At the harmonic transition-state theory on RPBE//rev-vdW-DF2 level, CH3CCH2* → CH3C* + CH2* on the Al/Cu-terminated θ-CuAl2(101) surface shows a log10 of the forward rate constant in s⁻¹ (200 °C) of -3.8, a log10 of the forward rate constant in s⁻¹ (300 °C) of -1.0, a log10 of the forward rate constant in s⁻¹ (400 °C) of 1.1 and a log10 of the backward rate constant in s⁻¹ (300 °C, per site at unit coverages) of 7.3.